Simulation summary

HSE06 with spin–orbit coupling run on TaSe3 in P21/m finished: Seebeck coefficient at zero doping and T = 300 K = 39 μV K⁻¹, Seebeck coefficient at zero doping and T = 600 K = 17 μV K⁻¹, Seebeck coefficient at zero doping and T = 900 K = 2 μV K⁻¹